Formula & Symmetry & Functional & Result \\
\hline
CdZn4Se5 & I-4 & the study of doping limits (r2SCAN+rVV10, against HSE06's band edges) & p-type doping limit above the VBM -0.42 eV; upper limit of the Fermi level under n-type doping, measured down from the CBM -0.16 eV; max(n-type doping limit below CBM, p-type doping limit above VBM) -0.16 eV \\
monoclinic Al$_{3}$Te$_{2}$S & Cm, No. 8 & the study of doping limits (r2SCAN+rVV10, against HSE06's band edges) & p-type doping limit above the VBM -0.41 eV \\